Crystal	Space group	experimental value	Method	K_0 [GPa]
CoLaSi3	C2/m	-	r2SCAN	116
Cu2HgS2SnTe2	C2	-	r²SCAN+rVV10	61
La3Sb2N	Pnma	-	r²SCAN+rVV10	56
N43Zr32	P-1	-	r2SCAN	183
CaO5Te2	Pbcn	-	r2SCAN	45
strontium ferrate(VI)	P21/c	-	r²SCAN+U	62
Ir2Os	Immm	-	r²SCAN+rVV10	409
LaO4Pa	I41/amd	-	r2SCAN	191
La2YPt2	R-3	-	r2SCAN	64
Ge3W2MoO12	C2/m	-	r²SCAN+rVV10	277
potassium trivanadate	P21/m	-	r2SCAN	29
N33Sc7TaTi22W3	Cm	-	r2SCAN	277
N16Sc7Ta8	P-3m1	-	r2SCAN	274
MgPtTeO6	P-31c	-	r2SCAN	134
B6MgTi2	C2/m	-	PBEsol	221
LaS4Y2	Cmcm	-	r2SCAN	78
NbO6TaZn	Pbcn	-	r2SCAN	173
CaNb2O4	Pbcm	-	r2SCAN	167
Ta2CS2	P63mc	-	r²SCAN+rVV10	76
Hf7N6Pt2	P63/mmc	-	r2SCAN	220
BeLiO4V	R3	-	r2SCAN	88
magnesium dihydride	P-3m1	MgH2 (TiO2 type, P42/mnm): bulk modulus = 45 GPa	r2SCAN	20
Cu2Ga	P-62m	-	r2SCAN	138
Cu2MgTe2	P-3m1	-	r2SCAN	61
Ta2SiC3	P-3m1	-	r2SCAN	262
Hf2TaW2C5	P3m1	-	r2SCAN	320
Ge2Ir2OsTi2	R3m	-	r2SCAN	223
ZrNi4Ge2	P42/mnm	-	LDA	204
Rh2BiSb	Pmn21	-	r²SCAN+rVV10	139
Li2Rh3Sn	P-3m1	-	r²SCAN+rVV10	137
Mg2RhSn	P63/mmc	-	r2SCAN	90
Cu7Se4	R-3m	-	r2SCAN	30